DFT results

- MgZn5STe3Se2 (Pm, #6): LDA (remark: doubtful: it includes the strain energy of another functional's geometry) alloy formation enthalpy from the Pm parent compounds MgZn5SSe5 and MgZn5STe5 18.96 meV per atom